formula	symmetry	system	method	electron affinity [eV]	measured
SnS	P4/nmm	(001) surface, 11.8 Å film	DFT (LDA)	3.68	SnS (Pnma): electron affinity 3.65 eV (single crystal, 300 K, XPS and IPES)